MnAsO₄ (manganese(III) arsenate) [P2₁/c] | r2SCAN+U | r.m.s. amplitude of vibration of oxygen parallel to the a axis at 298 K 0.092 Å | rms displacement of O along the b axis at 298 K 0.093 Å | root mean square atomic displacement (O, ∥ c, 298 K) 0.088 Å
RuP [Pnma] | r2SCAN | r.m.s. amplitude of vibration of ruthenium parallel to the a axis at 298 K 0.057 Å | rms displacement of Ru along the b axis at 298 K 0.101 Å | root mean square atomic displacement (Ru, ∥ c, 298 K) 0.067 Å | r.m.s. amplitude of vibration of phosphorus parallel to the a axis at 298 K 0.069 Å | rms displacement of P along the b axis at 298 K 0.066 Å | root mean square atomic displacement (P, ∥ c, 298 K) 0.068 Å
NiAl₂O₄ (nickel aluminum oxide) [P4₁22] | r2SCAN+U | root mean square atomic displacement (Ni, ∥ c, 298 K) 0.058 Å | square root of the mean-square displacement (MSD) of Ni along an axis normal to c at 298 K 0.057 Å | root mean square atomic displacement (Al, ∥ c, 298 K) 0.056 Å | square root of the mean-square displacement (MSD) of Al along an axis normal to c at 298 K 0.055 Å | root mean square atomic displacement (O, ∥ c, 298 K) 0.062 Å | square root of the mean-square displacement (MSD) of O along an axis normal to c at 298 K 0.061 Å
BaCaMnTe₃ [Pnma] | r2SCAN+rVV10 | r.m.s. amplitude of vibration of manganese parallel to the a axis at 298 K 0.118 Å | rms displacement of Mn along the b axis at 298 K 0.119 Å | root mean square atomic displacement (Mn, ∥ c, 298 K) 0.122 Å | r.m.s. amplitude of vibration of tellurium parallel to the a axis at 298 K 0.115 Å | rms displacement of Te along the b axis at 298 K 0.129 Å | root mean square atomic displacement (Te, ∥ c, 298 K) 0.120 Å
Fe₆GeSi [P4/mmm] | r2SCAN | root mean square atomic displacement (Fe, ∥ c, 298 K) 0.070 Å | square root of the mean-square displacement (MSD) of Fe along an axis normal to c at 298 K 0.070 Å | root mean square atomic displacement (Ge, ∥ c, 298 K) 0.069 Å | square root of the mean-square displacement (MSD) of Ge along an axis normal to c at 298 K 0.068 Å | root mean square atomic displacement (Si, ∥ c, 298 K) 0.071 Å | square root of the mean-square displacement (MSD) of Si along an axis normal to c at 298 K 0.072 Å
MgNiSi₂O₆ [C2/c] | r2SCAN+U | r.m.s. amplitude of vibration of magnesium parallel to the a axis at 298 K 0.084 Å | rms displacement of Mg along the b axis at 298 K 0.077 Å | root mean square atomic displacement (Mg, ∥ c, 298 K) 0.071 Å | r.m.s. amplitude of vibration of nickel parallel to the a axis at 298 K 0.066 Å | rms displacement of Ni along the b axis at 298 K 0.064 Å | root mean square atomic displacement (Ni, ∥ c, 298 K) 0.061 Å
RbLa₉Ir₄O₂₄ [I4/m] | r2SCAN | root mean square atomic displacement (Rb, ∥ c, 298 K) 0.080 Å | square root of the mean-square displacement (MSD) of Rb along an axis normal to c at 298 K 0.172 Å | root mean square atomic displacement (La, ∥ c, 298 K) 0.069 Å | square root of the mean-square displacement (MSD) of La along an axis normal to c at 298 K 0.087 Å | root mean square atomic displacement (Ir, ∥ c, 298 K) 0.054 Å | square root of the mean-square displacement (MSD) of Ir along an axis normal to c at 298 K 0.069 Å
Cd₃TeSe₂ [Fdd2] | r2SCAN+rVV10 | r.m.s. amplitude of vibration of cadmium parallel to the a axis at 298 K 0.157 Å | rms displacement of Cd along the b axis at 298 K 0.152 Å | root mean square atomic displacement (Cd, ∥ c, 298 K) 0.153 Å | r.m.s. amplitude of vibration of tellurium parallel to the a axis at 298 K 0.139 Å | rms displacement of Te along the b axis at 298 K 0.134 Å | root mean square atomic displacement (Te, ∥ c, 298 K) 0.135 Å
BaBPO₅ (barium borophosphate) [P3₁21] | r2SCAN | root mean square atomic displacement (Ba, ∥ c, 298 K) 0.081 Å | square root of the mean-square displacement (MSD) of Ba along an axis normal to c at 298 K 0.087 Å | root mean square atomic displacement (B, ∥ c, 298 K) 0.070 Å | square root of the mean-square displacement (MSD) of B along an axis normal to c at 298 K 0.081 Å | root mean square atomic displacement (P, ∥ c, 298 K) 0.068 Å | square root of the mean-square displacement (MSD) of P along an axis normal to c at 298 K 0.077 Å
Cu₆TaNbTe₈ [P4̄m2] | r2SCAN+rVV10 | root mean square atomic displacement (Te, ∥ c, 298 K) 0.101 Å | square root of the mean-square displacement (MSD) of Te along an axis normal to c at 298 K 0.101 Å
AgB₃O₅ [Pna2₁] | r2SCAN | r.m.s. amplitude of vibration of oxygen parallel to the a axis at 298 K 0.071 Å | rms displacement of O along the b axis at 298 K 0.069 Å | root mean square atomic displacement (O, ∥ c, 298 K) 0.086 Å
EuMgH₄ [Cmc2₁] | r2SCAN | r.m.s. amplitude of vibration of europium parallel to the a axis at 298 K 0.084 Å | rms displacement of Eu along the b axis at 298 K 0.131 Å | root mean square atomic displacement (Eu, ∥ c, 298 K) 0.112 Å | r.m.s. amplitude of vibration of magnesium parallel to the a axis at 298 K 0.099 Å | rms displacement of Mg along the b axis at 298 K 0.098 Å | root mean square atomic displacement (Mg, ∥ c, 298 K) 0.098 Å
Y₂CoGeO₆ [P2₁/c] | r2SCAN+U | r.m.s. amplitude of vibration of yttrium parallel to the a axis at 298 K 0.067 Å | rms displacement of Y along the b axis at 298 K 0.061 Å | root mean square atomic displacement (Y, ∥ c, 298 K) 0.069 Å | r.m.s. amplitude of vibration of cobalt parallel to the a axis at 298 K 0.065 Å | rms displacement of Co along the b axis at 298 K 0.067 Å | root mean square atomic displacement (Co, ∥ c, 298 K) 0.063 Å
ScInIrO₆ [P3̄1c] | r2SCAN | root mean square atomic displacement (Sc, ∥ c, 298 K) 0.090 Å | square root of the mean-square displacement (MSD) of Sc along an axis normal to c at 298 K 0.064 Å | root mean square atomic displacement (In, ∥ c, 298 K) 0.066 Å | square root of the mean-square displacement (MSD) of In along an axis normal to c at 298 K 0.067 Å | root mean square atomic displacement (Ir, ∥ c, 298 K) 0.061 Å | square root of the mean-square displacement (MSD) of Ir along an axis normal to c at 298 K 0.052 Å
lanarkite-type dilead molybdate | r2SCAN | r.m.s. amplitude of vibration of oxygen parallel to the a axis at 298 K 0.145 Å | rms displacement of O along the b axis at 298 K 0.170 Å | root mean square atomic displacement (O, ∥ c, 298 K) 0.163 Å
Co₅RhO₈ [R3̄m] | r2SCAN+U | root mean square atomic displacement (Co, ∥ c, 298 K) 0.058 Å | square root of the mean-square displacement (MSD) of Co along an axis normal to c at 298 K 0.057 Å | root mean square atomic displacement (Rh, ∥ c, 298 K) 0.046 Å | square root of the mean-square displacement (MSD) of Rh along an axis normal to c at 298 K 0.052 Å | root mean square atomic displacement (O, ∥ c, 298 K) 0.064 Å | square root of the mean-square displacement (MSD) of O along an axis normal to c at 298 K 0.064 Å
KZnB3O6 [P-1] | r2SCAN | r.m.s. amplitude of vibration of potassium parallel to the a axis at 298 K 0.129 Å | rms displacement of K along the b axis at 298 K 0.114 Å | root mean square atomic displacement (K, ∥ c, 298 K) 0.126 Å | r.m.s. amplitude of vibration of zinc parallel to the a axis at 298 K 0.103 Å | rms displacement of Zn along the b axis at 298 K 0.093 Å | root mean square atomic displacement (Zn, ∥ c, 298 K) 0.090 Å
perovskite GdTiO₃ | r2SCAN+U | r.m.s. amplitude of vibration of oxygen parallel to the a axis at 298 K 0.078 Å | rms displacement of O along the b axis at 298 K 0.079 Å | root mean square atomic displacement (O, ∥ c, 298 K) 0.077 Å
Ag₃VSe₂S₂ [Cmm2] | r2SCAN+rVV10 | r.m.s. amplitude of vibration of silver parallel to the a axis at 298 K 0.197 Å | rms displacement of Ag along the b axis at 298 K 0.194 Å | root mean square atomic displacement (Ag, ∥ c, 298 K) 0.197 Å | r.m.s. amplitude of vibration of vanadium parallel to the a axis at 298 K 0.121 Å | rms displacement of V along the b axis at 298 K 0.118 Å | root mean square atomic displacement (V, ∥ c, 298 K) 0.122 Å
BiInTe₂ [R3m] | r2SCAN+rVV10 | root mean square atomic displacement (Bi, ∥ c, 298 K) 0.122 Å | square root of the mean-square displacement (MSD) of Bi along an axis normal to c at 298 K 0.116 Å | root mean square atomic displacement (In, ∥ c, 298 K) 0.162 Å | square root of the mean-square displacement (MSD) of In along an axis normal to c at 298 K 0.158 Å | root mean square atomic displacement (Te, ∥ c, 298 K) 0.115 Å | square root of the mean-square displacement (MSD) of Te along an axis normal to c at 298 K 0.111 Å
Sr₃AsN [Pnma] | r2SCAN+rVV10 | r.m.s. amplitude of vibration of strontium parallel to the a axis at 298 K 0.113 Å | rms displacement of Sr along the b axis at 298 K 0.111 Å | root mean square atomic displacement (Sr, ∥ c, 298 K) 0.113 Å | r.m.s. amplitude of vibration of arsenic parallel to the a axis at 298 K 0.118 Å | rms displacement of As along the b axis at 298 K 0.110 Å | root mean square atomic displacement (As, ∥ c, 298 K) 0.118 Å
MgBe2S3 [Cc] | r2SCAN | r.m.s. amplitude of vibration of magnesium parallel to the a axis at 298 K 0.098 Å | rms displacement of Mg along the b axis at 298 K 0.096 Å | root mean square atomic displacement (Mg, ∥ c, 298 K) 0.101 Å | r.m.s. amplitude of vibration of beryllium parallel to the a axis at 298 K 0.094 Å | rms displacement of Be along the b axis at 298 K 0.092 Å | root mean square atomic displacement (Be, ∥ c, 298 K) 0.095 Å
LiCu₂AsS₄ [I4̄2m] | r2SCAN | root mean square atomic displacement (Li, ∥ c, 298 K) 0.158 Å | square root of the mean-square displacement (MSD) of Li along an axis normal to c at 298 K 0.141 Å | root mean square atomic displacement (Cu, ∥ c, 298 K) 0.125 Å | square root of the mean-square displacement (MSD) of Cu along an axis normal to c at 298 K 0.127 Å | root mean square atomic displacement (As, ∥ c, 298 K) 0.084 Å | square root of the mean-square displacement (MSD) of As along an axis normal to c at 298 K 0.090 Å
Sr2ScSbO6 [P21/c] | r2SCAN | r.m.s. amplitude of vibration of strontium parallel to the a axis at 298 K 0.081 Å | rms displacement of Sr along the b axis at 298 K 0.087 Å | root mean square atomic displacement (Sr, ∥ c, 298 K) 0.082 Å | r.m.s. amplitude of vibration of scandium parallel to the a axis at 298 K 0.060 Å | rms displacement of Sc along the b axis at 298 K 0.059 Å | root mean square atomic displacement (Sc, ∥ c, 298 K) 0.060 Å
BaSr2TiO5 [Immm] | r2SCAN | r.m.s. amplitude of vibration of barium parallel to the a axis at 298 K 0.109 Å | rms displacement of Ba along the b axis at 298 K 0.097 Å | root mean square atomic displacement (Ba, ∥ c, 298 K) 0.089 Å | r.m.s. amplitude of vibration of strontium parallel to the a axis at 298 K 0.077 Å | rms displacement of Sr along the b axis at 298 K 0.075 Å | root mean square atomic displacement (Sr, ∥ c, 298 K) 0.066 Å
HfVP [Pnma] | r2SCAN | r.m.s. amplitude of vibration of phosphorus parallel to the a axis at 298 K 0.059 Å | rms displacement of P along the b axis at 298 K 0.056 Å | root mean square atomic displacement (P, ∥ c, 298 K) 0.062 Å
Na₂CuSbS₃ [P2₁/c] | r2SCAN | r.m.s. amplitude of vibration of antimony parallel to the a axis at 298 K 0.106 Å | rms displacement of Sb along the b axis at 298 K 0.106 Å | root mean square atomic displacement (Sb, ∥ c, 298 K) 0.119 Å | r.m.s. amplitude of vibration of sulfur parallel to the a axis at 298 K 0.131 Å | rms displacement of S along the b axis at 298 K 0.129 Å | root mean square atomic displacement (S, ∥ c, 298 K) 0.122 Å
CsCdAuS₂ [Cmme] | r2SCAN+rVV10 | r.m.s. amplitude of vibration of cesium parallel to the a axis at 298 K 0.198 Å | rms displacement of Cs along the b axis at 298 K 0.154 Å | root mean square atomic displacement (Cs, ∥ c, 298 K) 0.151 Å | r.m.s. amplitude of vibration of cadmium parallel to the a axis at 298 K 0.127 Å | rms displacement of Cd along the b axis at 298 K 0.143 Å | root mean square atomic displacement (Cd, ∥ c, 298 K) 0.181 Å
Gd₃SbO₃ [C2/m] | r2SCAN | r.m.s. amplitude of vibration of oxygen parallel to the a axis at 298 K 0.089 Å | rms displacement of O along the b axis at 298 K 0.079 Å | root mean square atomic displacement (O, ∥ c, 298 K) 0.098 Å
Bi₂CoSnO₆ [P2₁/c] | r2SCAN+U | r.m.s. amplitude of vibration of bismuth parallel to the a axis at 298 K 0.078 Å | rms displacement of Bi along the b axis at 298 K 0.080 Å | root mean square atomic displacement (Bi, ∥ c, 298 K) 0.097 Å | r.m.s. amplitude of vibration of cobalt parallel to the a axis at 298 K 0.076 Å | rms displacement of Co along the b axis at 298 K 0.084 Å | root mean square atomic displacement (Co, ∥ c, 298 K) 0.073 Å
Ca2GeO4 [Pnma] | r2SCAN | r.m.s. amplitude of vibration of oxygen parallel to the a axis at 298 K 0.091 Å | rms displacement of O along the b axis at 298 K 0.087 Å | root mean square atomic displacement (O, ∥ c, 298 K) 0.081 Å
Cd₂P₃I [C2/c] | r2SCAN | r.m.s. amplitude of vibration of cadmium parallel to the a axis at 298 K 0.116 Å | rms displacement of Cd along the b axis at 298 K 0.117 Å | root mean square atomic displacement (Cd, ∥ c, 298 K) 0.129 Å | r.m.s. amplitude of vibration of phosphorus parallel to the a axis at 298 K 0.093 Å | rms displacement of P along the b axis at 298 K 0.090 Å | root mean square atomic displacement (P, ∥ c, 298 K) 0.089 Å